Simulation summary

Within PBEsol, Mn2B (space group I4/mcm) (lattice parameters set to Ni2B values) is found to have a mean distance to the nearest neighbour of 2.117 Å and a mean distance from the Mn site to its 15 nearest neighbours of 2.440 Å.